{"compound": "Sn-doped tetragonal ZrO2 (P42/nmc) with 6.25% of the cation sites substituted", "system": "epitaxial constraint: polar phase (111), biaxial strain 0%, orientation of lowest energy for this phase, 1 SQS, Zr30Sn2O64", "method": "LDA", "remark": "the same calculation in r2SCAN+rVV10 missed its lab check", "mean static permittivity (at fixed strain)": 50.1, "static permittivity normal to the film (at fixed strain, with its fourfold axis at about 55° to the film's normal)": 56.2, "lowest principal static permittivity (at fixed strain)": 30.3, "middle principal static permittivity (at fixed strain)": 56.1, "highest principal static permittivity (at fixed strain)": 63.9}
{"compound": "β-Ga2O3", "space_group": "C2/m", "system": "S on O's site, on the O site with 3 Ga neighbours at a mean 1.91 Å, net spin 1 μB at charge +1 and 0 μB at charge 0", "method": "r²SCAN + one-dimensional multiphonon theory with HSE06 coupling", "remark": "one charge is never the lowest (negative U); other routes probably dominate; such values missed their lab check badly, and real capture can be far faster", "direct multiphonon capture cross-section at 300 K (electron capture at charge +1) [cm²]": 2.1e-23}
{"compound": "2H-phase MoS2 (P63/mmc) with 1% Se-for-S substitution (dopant concentration 3.7×10²⁰ cm⁻³)", "system": "periodically doped bulk layered solid, neutral dopants, cell held at the pristine r2SCAN+rVV10 size and shape, no spin-orbit interaction", "method": "TASK on r²SCAN+rVV10 geometries", "remark": "not checked against measurements", "band velocity relative to the undoped band's (corrected for the array's band folding, conduction band, at the level that one electron per dopant would reach)": 1.01, "spectral weight kept by the unfolded band (conduction band, at the level that one electron per dopant would reach) [%]": 100, "share of the band on Se (conduction band, at the level that one electron per dopant would reach) [%]": 0.4, "share of the band on the replaced atom before doping (conduction band, at the level that one electron per dopant would reach) [%]": 0.3}
{"compound": "pristine AlN(10-10)", "system": "ordered monolayer of the phosphonic acid C11H23O3P (R-PO(OH)2 → RPO3H* + H*, R = undec-10-enyl, H* on a surface anion), 2-molecule cell, 4.32 molecules/nm²", "method": "BEEF-vdW on rev-vdW-DF2 geometries", "remark": "this kind of calculation missed its lab check; such changes were mostly too negative; protons moved, so the layer isn't quite the equation's product; the molecules pull a cation off the surface, and may etch it", "change in work function on coating (the step in the vacuum level, with no band bending) [eV]": -0.84}
{"compound": "reduced-density amorphous InGaZnO4 (ρ = 5.24 g cm⁻³)", "system": "Ga atom (bonded to 4 O; 3.99 Å from the defect) at an O vacancy with one H 2.8 Å away (charge -1; as H on metal; the missing O was bonded to 2 Ga and 2 Zn; the metals nearest to the vacant site are Ga at 1.5 Å, Ga at 1.6 Å, Zn at 2.5 Å, Zn at 2.8 Å and Ga at 3.6 Å)", "method": "LAK on r²SCAN geometries", "remark": "such values missed their lab check; a learned potential made the glass; metals trap two of the electrons, and in HSE06 such forms are almost never as stable as charge +1", "quadrupole coupling C_Q of ⁷¹Ga [MHz]": 20.3}
{"compound": "Lu2Ni2Al", "space_group": "No. 71", "system": "J ∥ [1-10] on (111), single crystal, Fuchs-Sondheimer-type diffuse surfaces with p = 0", "method": "r²SCAN + a Boltzmann size-effect model", "remark": "not checked against measurements; its bulk resistivity comes from a calculation that missed its lab check", "thin-film resistivity at 295 K (5 nm thick) [μΩ cm]": 57.2, "thin-film resistivity at 295 K (10 nm thick) [μΩ cm]": 44.3, "thin-film resistivity at 295 K (20 nm thick) [μΩ cm]": 37.6}
{"compound": "gaseous Se(NCO)2", "system": "name: bis(isocyanato)selenium", "method": "binary-encounter-Bethe (BEB) theory on G0W0 levels//ωB97X-D3(BJ)", "remark": "not checked against measurements", "total electron-impact ionization cross section at 10 eV [Å²]": 0.104, "total electron-impact ionization cross section at 12 eV [Å²]": 0.490, "total electron-impact ionization cross section at 15 eV [Å²]": 1.56, "total electron-impact ionization cross section at 20 eV [Å²]": 3.93, "total electron-impact ionization cross section at 30 eV [Å²]": 7.89, "total electron-impact ionization cross section at 50 eV [Å²]": 11.6}
{"compound": "CH2CHCHC adsorbate on Rh(100)", "method": "RPBE//rev-vdW-DF2", "remark": "the same calculation in rev-vdW-DF2 missed its lab check", "formation energy (against CH4(g) and H2(g)) [eV]": 4.64}